According to a mean-field microkinetic model on RPBE//rev-vdW-DF2 (worse than guessing on published processes), thermal CoSi2 ALD on Si-terminated CoSi2(111) with the β-diketonate precursor Co(acac)3 pulsed before the co-reactant SiH3CH3 (doses: 10 Pa for 2 s then 100 Pa for 10 s, with 5 s purges, acac: acetylacetonate) (remark: this model missed its lab check; growth from the precursor alone may be false; the model has no sink for the precursor's carbon, so any that stays limits growth; no growth of CoSi2; that may be false, as this functional puts deposition too far uphill) has a net Co deposition per ALD cycle at 100 °C of 0.00 atoms/nm², a net Si deposition per ALD cycle at 100 °C of 0.00 atoms/nm², a net Co deposition per ALD cycle at 200 °C of 0.00 atoms/nm², a net Si deposition per ALD cycle at 200 °C of 0.00 atoms/nm², a net Co deposition per ALD cycle at 300 °C of 0.00 atoms/nm² and a net Si deposition per ALD cycle at 300 °C of 0.00 atoms/nm².